Computed values

| crystal | method | remark | result |
|---|---|---|---|
| tetragonal copper aluminum diselenide (110) with a chalcopyrite magnesium germanium phosphide (110) overlayer | r2SCAN+rVV10 | - | ideal work of adhesion 1.54 J/m^2; shortest interfacial contact distance 2.22 Å; interface dipole barrier -0.24 eV |
| amorphous Be0.6Nd0.4O1.2 on InP | r2SCAN | a learned potential made the glass; this method failed its lab check | dielectric film density 5.232 g/cm3; relative permittivity of the insulating film at optical frequencies 3.547 |
| cubic beryllium selenide (110) with a rutile iridium oxide (100) overlayer | r2SCAN+rVV10 | this method failed a lab check: work of separation | ideal work of separation (W_sep) 1.69 J/m^2 |
| AlₓGa₁₋ₓN (x = 0.3125)/gallium nitride heterojunction on In₀.₃₁₂₅Al₀.₆₈₇₅N(0001) | HSE06+SOC | - | E_c(second layer) - E_c(first layer) -0.336 eV; calculated band gap E_g of the first layer 3.489 eV; calculated band gap E_g of the second layer 2.978 eV |
| orthorhombic nickel ferrite (011) [spinel (111)]/hexagonal Al₅C₃N (0001) stack | r2SCAN+rVV10 with HSE06 band edges | - | E_v(film) - E_v(substrate) -0.96 eV; E_c(film) - E_c(substrate) -0.75 eV |
| MoSi₃/amorphous alumina | r2SCAN | a learned potential made the glass | separated-electrode WF 4.767 eV; unrelaxed work of adhesion 1.329 J/m^2 |
| R-3 Zn2SiO4(11-20) on R-3 ZnTiO3(10-14) | r2SCAN+rVV10 | - | ideal work of separation (W_sep) 1.57 J/m^2; shortest interfacial contact distance 1.90 Å; potential step due to the interface dipole 0.57 eV |
| crystalline MoRu on amorphous Al2O3 with 4.5 O/nm² between them | r2SCAN | a learned potential made the glass; this method failed its lab check | effective metal work function 4.874 eV |